At the DFT (r2SCAN) level, V2RhIr5 [Amm2, no. 38] shows a nearest neighbours (V–Ir) of 2.66 Å and a nearest neighbours (V–Rh) of 2.66 Å.